Calculated properties

the Pt-Cu compound Pt₅Cu [P-62m] was studied in MEAM (force field), where its Debye temperature from elastic wave velocities equals 248.2 K.

Within HSE06, scandium bismuth antimonide (ScBi₂Sb) [Cmc2₁] is found to have a Debye temperature from elastic wave velocities of 191.6 K.

gold gallium germanide (Au₂GaGe₂) [Cmc2₁] was studied in PBEsol, where its Debye temperature from elastic wave velocities equals 178.9 K.

Within PBEsol, HfTi3SiC2 [Cmcm] is found to have a Debye temperature from elastic wave velocities of 579.3 K.

Within r2SCAN, chromium tantalum zirconium boride (CrTa₄ZrB₆) [P2/m] is found to have a Debye temperature from elastic wave velocities of 536.0 K.

the Ti-Cr-Ag compound Ti₂CrAg [P4/mmm] was studied in PBEsol, where its Debye temperature from elastic wave velocities equals 298.8 K.

Within r2SCAN, cesium iridium sulfide (CsIrS₂) [R3m] is found to have a Debye temperature from elastic wave velocities of 283.0 K.

MgZn4S3Se2 [I-4m2] was studied in PBEsol, where its Debye temperature from elastic wave velocities equals 304.1 K.

Within PBEsol, ordered Cd₀.₈Zn₀.₂Se₀.₂Te₀.₈ [Cm] is found to have a Debye temperature from elastic wave velocities of 175.0 K and a reciprocal of the direction-averaged inverse hole effective mass of 0.145 m_e.

the Ta-Cr-Os compound Ta₂CrOs [P4/mmm] was studied in PBEsol, where its Debye temperature from elastic wave velocities equals 357.6 K.

MgRuAl [Amm2] was studied in PBEsol, where its Debye temperature from elastic wave velocities equals 441.2 K.

nickel titanium sulfide (NiTi₂S₄) [C2/m] was studied in PBEsol, where its Debye temperature from elastic wave velocities equals 511.0 K.

Within r2SCAN, calcium bismuth iodide (Ca₂BiI) [R-3m] (lattice parameters set to Sr₂BiI values) is found to have a Debye temperature from elastic wave velocities of 113.5 K.

Within r2SCAN, the Ta-Pd-Au-Zn compound Ta₃PdAu₂Zn₆ [Cmmm] is found to have a Debye temperature from elastic wave velocities of 279.1 K.

MgSc₂SiN₄ [I-42m] was studied in r2SCAN, where its Debye temperature from elastic wave velocities equals 609.0 K.

the Hf-Pt-Ni compound HfPt₂Ni [I4/mmm] was studied in PBEsol, where its Debye temperature from elastic wave velocities equals 322.0 K.

the Rh-In-Cu compound RhInCu₂ [Pmm2] (lattice parameters set to RhAgCu₂ values) was studied in r2SCAN, where its Debye temperature from elastic wave velocities equals 342.1 K.

Within r2SCAN, ordered NaIn₀.₅Ga₀.₅Se₂ [I-4] is found to have a Debye temperature from elastic wave velocities of 163.5 K.

cadmium tin chloride (CdSnCl₆) [R-3] was studied in optB88-vdW, where its Debye temperature from elastic wave velocities equals 229.2 K.

Within HSE06, MgGaAlSe3Te [P1] is found to have a Debye temperature from elastic wave velocities of 235.0 K.

Within PBEsol, titanium nickel silicide (TiNiSi₃) [Cmmm] is found to have a Debye temperature from elastic wave velocities of 580.6 K.

Within PBEsol, the Zr-Cr-W compound Zr₁₀CrW [P-1] is found to have a Debye temperature from elastic wave velocities of 265.6 K.

Within PET-OMAD-S (machine-learned potential), Ga₄Al₃N₂As₅ [Imm2] is found to have a Debye temperature from elastic wave velocities of 380.7 K.

Within PBEsol, zinc titanium nitride (ZnTiN₂) [I-42d] is found to have a Debye temperature from elastic wave velocities of 501.4 K.